crystal; system; functional; remark; electric quadrupole interaction constant C_Q(⁶⁷Zn) [MHz]
amorphous InGaZnO4 cooled from the melt at 270 K/ps; "Zn atom (bonded to 4 O; to 5 O without the defect; 2.21 Å from the defect) at interstitial H (charge -1; as a hydroxyl; nearest metals Zn at 2.2 Å, Zn at 2.3 Å, In at 2.5 Å, In at 2.6 Å and In at 2.7 Å)"; LAK on r2SCAN geometries; "such values missed their lab check; a learned potential made the glass; metals trap two of the electrons, and in HSE06 such forms are almost never as stable as charge +1; includes a lasting rearrangement of the glass"; -21.7